Computed values

[PBEsol] triclinic NiCu7Zn4 [P-1], Fe substituting for Cu (next to 7 Cu, 2 Ni and 3 Zn), 1 in 14: near-Fermi-level density of states (DOS, window half-width ≈ 0.4 eV) = 0.401 states/eV per atom, DOS spin polarization near EF = -20.21 %, net spin magnetisation per cell = 3.16 μB, highest spin moment of any atom = 2.634 μB
[PBEsol] cubic CoPtSi [F-43m], neutral vacant Co site, 24-atom cell: near-Fermi-level density of states (DOS, window half-width ≈ 0.4 eV) = 0.610 states/eV per atom
[HSE06] Cu5ZnO8 [I-4m2]: near-Fermi-level density of states (DOS, window half-width ≈ 0.4 eV) = 0.003 states/eV per atom, highest spin moment of any atom = 1.089 μB
[r2SCAN+SOC] Nb5Mo4Al [P4/mmm], neutral C interstitial, 40-atom cell: near-Fermi-level density of states (DOS, window half-width ≈ 0.4 eV) = 0.648 states/eV per atom
[PBEsol] tetragonal Zr4FeNi [I422], Cu substituting for Ni, 1 in 4: near-Fermi-level density of states (DOS, window half-width ≈ 0.4 eV) = 1.236 states/eV per atom
[HSE06] tetragonal Ca2InBi5 [I4/mmm], neutral antisite In on the Bi sublattice (next to 8 Bi and 4 Ca), 32-atom cell: near-Fermi-level density of states (DOS, window half-width ≈ 0.4 eV) = 0.418 states/eV per atom
[PBEsol] trigonal Pt3SeTe5 [P31m], neutral vacant Te site (site 2 of 2), 27-atom cell: near-Fermi-level density of states (DOS, window half-width ≈ 0.4 eV) = 0.424 states/eV per atom
[HSE06] triclinic Sr3NiAg [P-1], neutral B interstitial, 30-atom cell: near-Fermi-level density of states (DOS, window half-width ≈ 0.4 eV) = 0.619 states/eV per atom
[r2SCAN] trigonal Nb5MoC3N3 [P3m1], neutral antisite C on the N sublattice (site 1 of 3), 48-atom cell: near-Fermi-level density of states (DOS, window half-width ≈ 0.4 eV) = 0.376 states/eV per atom
[v2-sregTM] ZrGa2-type TiAl2: near-Fermi-level density of states (DOS, window half-width ≈ 0.4 eV) = 0.469 states/eV per atom
[PBEsol] tetragonal Hf2MnFeIr2Al2 [P-4m2], In substituting for Ir (site 1 of 2), 1 in 8: near-Fermi-level density of states (DOS, window half-width ≈ 0.4 eV) = 0.745 states/eV per atom, DOS spin polarization near EF = -33.17 %, net spin magnetisation per cell = 2.353 μB, highest spin moment of any atom = 0.673 μB
[GAM] monoclinic PdAu2Al6 [C2/m], neutral vacant Au site, 45-atom cell: near-Fermi-level density of states (DOS, window half-width ≈ 0.4 eV) = 0.325 states/eV per atom